Calculated properties

We ran PBE0-D3(BJ)/SMD//B3LYP-D4 with 12 explicit outer waters on [Co(C3H4N2)(H2O)5]2+ = [Co(C3H4N2)(OH)(H2O)4]+ + H+ (aqueous) (ligand, in any protonation state: imidazole) (remark: the same calculation in ωB97M-V/SMD missed its lab check; the method's mean absolute error on like measurements is 2.2 log units) and found that its pKa at 25 °C is 8.2.

When the metal atom (of those within 4 Å) whose 1s level changes most at interstitial H (charge +1) in amorphous In-Ga-Zn oxide (In:Ga:Zn = 2:1:2) is calculated with HSE06 on r2SCAN geometries (remark: such values missed their lab check, which had only other elements; a learned potential made the glass; some sites include a lasting rearrangement of the glass), the size of the quadrupole coupling C_Q of ¹¹⁵In (mean over 6 sites where that is In) is 227 MHz, the size of the quadrupole coupling C_Q of ¹¹⁵In (lowest of 6 sites where that is In) is 142 MHz, the size of the quadrupole coupling C_Q of ¹¹⁵In (highest of 6 sites where that is In) is 357 MHz, the scatter (1σ) of the size of the quadrupole coupling C_Q of ¹¹⁵In (over 6 sites where that is In) is 88 MHz, the size of the quadrupole coupling C_Q of ¹¹⁵In (mean over the 3 sites where it's bonded to 5 O) is 281 MHz and the size of the quadrupole coupling C_Q of ¹¹⁵In (mean over the 3 sites where it's bonded to 6 O) is 172 MHz.

When N on O's site next to a vacancy of O in InGaZnO4 in P2/m (with its cations ordered, on the O site with 2 Ga + 2 Zn neighbours at a mean 1.99 Å and the O site with 2 Ga + 2 Zn neighbours at a mean 2.03 Å, net spin 1 μB at charge 0 and 0 μB at charge -1) is calculated with r2SCAN (remark: one charge is never the lowest (negative U); one charge would lose its carrier to a band; such barriers missed their lab check, and real ones can be far lower), the classical capture barrier from the configuration-coordinate curves (electron capture at charge 0) is 0.26 eV.

When a 2Si+1Ga-backed N dangling-bond trap near Si3N4 on polar-face GaN (1.5 Å into the amorphous Si3N4 from interface 1, the Ga face, (0001), of GaN against Si3N4, total charge 0, reaction: N-H + H′2 → N-H′ + HH′) is calculated with r2SCAN (remark: one path at one site in one model; only H's modes are counted; not checked against measurements), the zero-point correction to the forward barrier (with hydrogen) is -0.108 eV, the zero-point correction to the forward barrier (with deuterium) is -0.076 eV, the zero-point correction to the reverse barrier (with hydrogen) is -0.108 eV, the zero-point correction to the reverse barrier (with deuterium) is -0.077 eV, the zero-point correction to the reaction energy (with hydrogen) is 0.000 eV and the zero-point correction to the reaction energy (with deuterium) is 0.000 eV.

We ran r2SCAN + spin-orbit coupling on HfNi2Si2 in I4/mmm (r2SCAN structure) and found that its mean Fermi velocity is 5.93 ×10⁵ m/s.

When individual Cu atom on a free-standing 1H-MoSe2 monolayer in which O occupies one Se site of the upper Se plane is calculated with rev-vdW-DF2 on r2SCAN+rVV10 geometries (remark: not checked against measurements; the path crosses beside the opening), the barrier to pass through the sheet from where it lands (from above) is 1.96 eV and the barrier to pass through the sheet from where it lands (from below) is 1.91 eV.

When the reaction ZnF(OH)(g) + e⁻ → Zn(OH)⁺(g) + F(g) + 2e⁻ is calculated with PBE0-D3(BJ)//ωB97X-D3(BJ) (remark: not checked against measurements), the thermochemical threshold energy at 0 K is 13.81 eV.

We ran transition-state theory on HSE06-D3(BJ)//r2SCAN+rVV10 with a CCSD(T) cluster correction on the reaction Si-H* + InMe3 → Si-InMe2* + CH4 (ligand exchange on a hydrogen-ended surface) on Si(111) slab whose topmost Si atoms each carry one H (computational cell spanning 1.15 nm^2) (remark: not checked against measurements) and found that its log10 of the rate of crossing the barrier in s⁻¹ (from the gas at 1 Torr, per free site, 100 °C) is -11.8, its log10 of the rate of crossing the barrier in s⁻¹ (from the gas at 1 Torr, per free site, 200 °C) is -9.2, its log10 of the rate of crossing the barrier in s⁻¹ (from the gas at 1 Torr, per free site, 300 °C) is -7.5, its log10 of the rate of crossing the barrier in s⁻¹ (from the gas at 1 Torr, per free site, 400 °C) is -6.3, its log10 of the rate constant of crossing the barrier in s⁻¹ (from the adsorbed state, 100 °C) is -6.8 and its log10 of the rate constant of crossing the barrier in s⁻¹ (from the adsorbed state, 200 °C) is -2.9.